Simulation summary

Within r2SCAN-D4//ωB97X-D3(BJ), the gas-phase dissociative electron attachment e⁻ + MgF(OH) → Mg(OH)⁻ + F (remark: not checked against measurements) is found to have a thermochemical threshold at 0 K of 4.90 eV.
the gas-phase dissociative ionization e⁻ + SiCpF2 → SiCpF + F⁺ + 2 e⁻ was studied in CCSD(T)//ωB97X-D3(BJ) (remark: not checked against measurements), where its thermochemical threshold at 0 K equals 21.70 eV.
the gas-phase dissociative electron attachment e⁻ + i-C4H10 → iPr + CH3⁻ (parent molecule: isobutane) was studied in B2GP-PLYP-D3(BJ)//ωB97X-D3(BJ) (remark: not checked against measurements), where its thermochemical threshold at 0 K equals 3.63 eV.
gas-phase dissociative attachment (e + Ni(OH)2 → OH + Ni(OH)⁻) was studied in B2GP-PLYP-D3(BJ)//ωB97X-D3(BJ) (remark: not checked against measurements; a ground state's spin is unsure), where its thermochemical threshold at 0 K equals 3.26 eV.
Within B2GP-PLYP-D3(BJ)//ωB97X-D3(BJ), the gas-phase ion-pair formation e⁻ + TaO2F → TaOF⁺ + O⁻ + e⁻ (remark: not checked against measurements) is found to have a thermochemical threshold at 0 K of 13.60 eV.
Within CCSD(T)//ωB97X-D3(BJ), electron-impact ion-pair formation from gas-phase W(CO)2(N2) producing W(CO)(N2)⁻ and CO⁺ (remark: not checked against measurements; some of this molecule's thresholds have a large triples correction) is found to have a thermochemical threshold at 0 K of 14.86 eV.
the gas-phase dissociative ionization e⁻ + MgEt(OH) → MgEt + OH⁺ + 2 e⁻ was studied in PBE0-D3(BJ)//ωB97X-D3(BJ) (remark: not checked against measurements), where its thermochemical threshold at 0 K equals 17.39 eV.
Within CCSD(T)//ωB97X-D3(BJ), the gas-phase dissociative electron attachment e⁻ + HNEtMe → C2H5 + NHMe⁻ (parent molecule: ethylmethylamine) (remark: not checked against measurements) is found to have a thermochemical threshold at 0 K of 3.02 eV.
the gas-phase dissociative electron attachment e⁻ + TeH(NMe2) → TeH + NMe2⁻ was studied in PBE0-D3(BJ)//ωB97X-D3(BJ) (remark: not checked against measurements), where its thermochemical threshold at 0 K equals 1.19 eV.
the gas-phase dissociative ionization e⁻ + TiCl4(NMe3) → TiCl3(NMe3) + Cl⁺ + 2 e⁻ was studied in PBE0-D3(BJ)//ωB97X-D3(BJ) (remark: not checked against measurements), where its thermochemical threshold at 0 K equals 15.94 eV.
the gas-phase dissociative electron attachment e⁻ + ScH2(NH2) → ScH2 + NH2⁻ was studied in B2GP-PLYP-D3(BJ)//ωB97X-D3(BJ) (remark: not checked against measurements), where its thermochemical threshold at 0 K equals 3.77 eV.
Within ωB97M-V//ωB97X-D3(BJ), the gas-phase ionizing electron–WH2Cl collision yielding Cl + WH2⁺ + 2e with the ion in a rearranged structure (remark: not checked against measurements) is found to have a thermochemical threshold at 0 K of 12.82 eV.
Within CCSD(T)//ωB97X-D3(BJ), the gas-phase dissociative electron attachment e⁻ + HfCpMe2 → HfMe2 + Cp⁻ (remark: not checked against measurements; the spin-orbit correction may lower a closed shell slightly too much) is found to have a thermochemical threshold at 0 K of 2.57 eV.
Within B2GP-PLYP-D3(BJ)//ωB97X-D3(BJ), the gas-phase dissociative electron attachment e⁻ + MoO2(NEt2) → MoO(NEt2)⁻ + O (remark: not checked against measurements; spin-contaminated) is found to have a thermochemical threshold at 0 K of 6.16 eV.
the gas-phase dipolar dissociation e⁻ + NbS → Nb⁺ + S⁻ + e⁻ was studied in B2GP-PLYP-D3(BJ)//ωB97X-D3(BJ) (remark: not checked against measurements; an atom's spin-orbit lowering may be too small), where its thermochemical threshold at 0 K equals 10.23 eV.
the gas-phase dissociative electron attachment e⁻ + AlH(OMe)2 → AlH(OMe)⁻ + OCH3 was studied in r2SCAN-D4//ωB97X-D3(BJ) (remark: not checked against measurements), where its thermochemical threshold at 0 K equals 3.63 eV.
the gas-phase dissociative ionization e⁻ + WF5(OiPr) → WF4(OiPr) + F⁺ + 2 e⁻ was studied in B2GP-PLYP-D3(BJ)//ωB97X-D3(BJ) (remark: not checked against measurements), where its thermochemical threshold at 0 K equals 22.41 eV.
the gas-phase dissociative electron attachment e⁻ + SiF2(SMe) → SiF(SMe) + F⁻ was studied in CCSD(T)//ωB97X-D3(BJ) (remark: not checked against measurements), where its thermochemical threshold at 0 K equals 1.27 eV.
the gas-phase dissociative ionization e⁻ + SiCl2(OiPr) → SiCl2⁺ + OiPr + 2 e⁻ was studied in r2SCAN-D4//ωB97X-D3(BJ) (remark: not checked against measurements), where its thermochemical threshold at 0 K equals 12.55 eV.
Within ωB97M-V//ωB97X-D3(BJ), the reaction TaCl5(AsH3)(g) + e⁻ → TaCl4(AsH3)⁺(g) + Cl(g) + 2e⁻ (remark: not checked against measurements) is found to have a thermochemical threshold at 0 K of 10.51 eV.
Within PBE0-D3(BJ)//ωB97X-D3(BJ), the gas-phase dissociative electron attachment e⁻ + InMe2(PH3) → InMe(PH3) + CH3⁻ (remark: not checked against measurements) is found to have a thermochemical threshold at 0 K of 1.29 eV.
electron-impact ion-pair formation from gas-phase RuI(CO)2 producing RuI(CO)⁻ and CO⁺ was studied in CCSD(T)//ωB97X-D3(BJ) (remark: not checked against measurements), where its thermochemical threshold at 0 K equals 13.42 eV.
the gas-phase dissociative electron attachment e⁻ + AlH2(OiPr) → AlH2 + OiPr⁻ was studied in r2SCAN-D4//ωB97X-D3(BJ) (remark: not checked against measurements), where its thermochemical threshold at 0 K equals 3.06 eV.
TiH2⁻ formation by electron attachment to gas-phase Ti(O)H2 with loss of a neutral oxygen atom was studied in B2GP-PLYP-D3(BJ)//ωB97X-D3(BJ) (remark: not checked against measurements; a ground state's spin is unsure), where its thermochemical threshold at 0 K equals 6.71 eV.